Computed values

Task: estimate the r²SCAN result for orthorhombic LaCmZr2O7 (Imma).
Answer: magnitude of the Cm spin magnetic moment with spin-orbit coupling 6.18 μB